DFT results

DFT-r2SCAN run on zinc-blende Ge0.5Si0.5, point defect W(i) finished: r_min(W–Si), charge state q = 0 = 2.41 Å